Calculated properties

| crystal | symmetry | system | method | remark | result |
|---|---|---|---|---|---|
| orthorhombic rubidium gold oxide RbAuO2 | Cmcm | 197Au Mössbauer effect | r2SCAN | - | Au quadrupole splitting -1.51 mm/s; gold electric field gradient (V_zz) -13.4 ×10²¹ V/m²; Au quadrupolar asymmetry parameter η_Q 0.62 |
| amorphous Bi57Ta22Nb21 oxide | - | - | r2SCAN | a learned potential made the glass | zero-frequency dielectric constant 29.347 |
| orthorhombic cesium iron sulfide CsFeS2 | Immm | - | r²SCAN with spin–orbit coupling | - | orbital moment per Fe atom (M ∥ c) 0.033 μ_B; Fe orbital moment for magnetization along the a axis 0.035 μ_B |
| tetragonal silver copper manganese selenide AgCu2MnSe4 | I-42m | - | r2SCAN | - | root-mean-square displacement of Ag along one axis at 298 K 0.185 angstrom; root-mean-square displacement of Cu along one axis at 298 K 0.159 angstrom; root-mean-square displacement of Mn along one axis at 298 K 0.139 angstrom; root-mean-square displacement of Se along one axis at 298 K 0.145 angstrom |
| orthorhombic Nb-Mn-Ni-Pt compound NbMnNiPt | Pmmm | - | r2SCAN | - | platinum electric field gradient (V_zz) 5.05 ×10²¹ V/m²; Pt quadrupolar asymmetry parameter η_Q 0.98 |
| monoclinic Ge4SiS6 | Cc | - | HSE06 with spin–orbit coupling | - | relaxation-time-normalized electrical conductivity of the undoped crystal along its most conductive axis at 900 K 2.1e-05 ×10¹⁸ per Ω m s; undoped electrical conductivity over relaxation time along the second principal axis at 900 K 9.2e-06 ×10¹⁸ per Ω m s; electrical conductivity divided by relaxation time (undoped, third-best conducting axis, 900 K) 7.6e-06 ×10¹⁸ per Ω m s |
| rhombohedral Ba-Sr-Ir compound Ba8Sr6Ir | R-3 | - | r2SCAN | - | strontium electric field gradient (V_zz) -0.68 ×10²¹ V/m²; Sr quadrupolar asymmetry parameter η_Q 0.54; Sr quadrupolar coupling constant C_Q (absolute value) 5.04 MHz; frequency of the uppermost Sr NQR line 0.820 MHz; iridium electric field gradient (V_zz) -4.92 ×10²¹ V/m²; Ir quadrupolar asymmetry parameter η_Q 0.00 |
| orthorhombic Y-Pt-Bi compound Y5PtBi2 | Pnma | - | r²SCAN+rVV10 | - | platinum electric field gradient (V_zz) 16.7 ×10²¹ V/m²; Pt quadrupolar asymmetry parameter η_Q 0.80 |
| SnS on Bi2Te2S | - | - | r²SCAN+rVV10 with HSE06 band edges | unreliable, as it has next to no gap | CBM of the top layer relative to the bottom layer 1.974 eV |
| B2 RuAl | Pm-3m | neutral Al vacancy (V_{Al}), Al-rich chemical potentials | r2SCAN | ends as Ru on Al's site beside a vacancy of Ru | E_f 3.8 eV |
| trigonal Hf6ON2 | P-31m | - | r2SCAN | - | lowest plasmon energy 17.30 eV; width of the hyperbolic region 0.00 eV |
| Sn(100)/zinc blende-structured BN(110) interface | - | - | r²SCAN+rVV10 with HSE06 band edges | - | n-type Schottky barrier height 2.69 eV |
| triclinic bismuth gallium oxide Bi25GaO39 | P1 | Pb on the Bi site (Pb_{Bi}), 1a site (0.25, 0.07, 0.58), most favorable growth conditions for the defect | r²SCAN with HSE06 band edges | further charges may be stable | defect formation energy E^f for a mid-gap Fermi level 0.19 eV |
| monoclinic copper cadmium indium selenide Cu2CdIn2Se5 | Cm | - | r²SCAN+rVV10 | - | root-mean-square displacement of Cu along one axis at 0 K 0.056 angstrom; root-mean-square displacement of Cd along one axis at 0 K 0.048 angstrom; root-mean-square displacement of In along one axis at 0 K 0.043 angstrom; root-mean-square displacement of Se along one axis at 0 K 0.045 angstrom |
| TaN/ZnSe(001) | - | - | r2SCAN | - | γ_int 0.58 J m-2 |
| tetragonal Ti-Ta-Mn compound Ti4TaMn5 | P4/mmm | - | r²SCAN with spin–orbit coupling | - | orbital moment per Ta atom (M ∥ c) -0.019 μ_B |